Calculated properties

| crystal | space group | system | theory | result |
|---|---|---|---|---|
| HfIn2Pt2 | C2/m | - | PBEsol | density of states N(E) averaged over approximately EF ± 0.4 eV 0.357 states/eV per atom; frequency of the highest optical mode at Γ in the computed cell 185.3 1/cm; mixing enthalpy with respect to P-3m1 Hf3Pt2 and P-3m1 In3Pt2 -100.1 meV per atom |
| TaMo3Se7Te | P3m1 | - | rSCAN | density of states N(E) averaged over approximately EF ± 0.4 eV 0.225 states/eV per atom |
| Co2PtNiAlSi | I212121 | (100) biaxial strain, ε = -0.5% | HSE06 | density of states N(E) averaged over approximately EF ± 0.4 eV 0.493 states/eV per atom; ΔE vs. the undeformed cell 0.608 meV per atom; mean in-plane normal stress in the tension-positive convention -1.493 GPa |
| Ti3Co6Ni2Pt | C2/m | - | PBEsol | density of states N(E) averaged over approximately EF ± 0.4 eV 1.006 states/eV per atom; spin polarisation in the vicinity of the Fermi level -41.02 %; frequency of the highest optical mode at Γ in the computed cell 304.3 1/cm; maximum local spin moment 0.924 μB; mixing enthalpy with respect to P4/mmm TiCo2Pt and P4/mmm TiCo2Ni 12.50 meV per atom |
| V3Zn6Al2Ga | C2/m | external pressure of 6 GPa | r²SCAN | density of states N(E) averaged over approximately EF ± 0.4 eV 0.316 states/eV per atom |
| La3Y | Pm-3m | - | PBEsol | density of states N(E) averaged over approximately EF ± 0.4 eV 1.452 states/eV per atom; Hill-averaged shear modulus GH 20.24 GPa; Hill Young's modulus EH 50.21 GPa; frequency of the highest optical mode at Γ in the computed cell 120.2 1/cm; Poisson's ratio from the Hill-averaged bulk and shear moduli 0.240; vL (polycrystal) 3.077 km/s |
| YLuZrP3 | Cmcm | - | r2SCAN+SOC | density of states N(E) averaged over approximately EF ± 0.4 eV 0.258 states/eV per atom; mixing enthalpy with respect to I4/mmm Y2ZrP3 and I4/mmm Lu2ZrP3 4.538 meV per atom |
| ordered Zr2.5Ti0.5Sn | I4/mmm | - | r²SCAN | density of states N(E) averaged over approximately EF ± 0.4 eV 1.171 states/eV per atom |
| TiTa4NbC6 | P3m1 | - | optB88-vdW | density of states N(E) averaged over approximately EF ± 0.4 eV 0.322 states/eV per atom |
| Ca4Co | Pm-3m | - | r2SCAN+rVV10 | density of states N(E) averaged over approximately EF ± 0.4 eV 0.774 states/eV per atom |
| HfZr3V4N4 | I4mm | - | r2SCAN+SOC | density of states N(E) averaged over approximately EF ± 0.4 eV 0.423 states/eV per atom |
| Ca5Cd | P4/mmm | - | r²SCAN | density of states N(E) averaged over approximately EF ± 0.4 eV 0.925 states/eV per atom; frequency of the highest optical mode at Γ in the computed cell 171.2 1/cm |